- C₅FeS₅ (C2/c, no. 15), P = 4 GPa: r2SCAN+rVV10 (remark: without LO-TO splitting) top optical phonon 1435 cm⁻¹
- Al₂Li₂Se₃Te (Pm, no. 6): r2SCAN+D3(BJ) mean electron mass 0.77 electron masses
- ZnSe (P63mc), -0.8% uniaxial strain along [11-20]: Stillinger-Weber (force field) energy relative to the unstrained cell 0.327 meV/atom, uniaxial stress, positive in tension -0.544 GPa
- Mg₂PbSeTe₂ (Cm, no. 8), at the lattice parameters of PbCd₂SeTe₂: r2SCAN hole mass (harmonic mean over directions) 0.771 m_e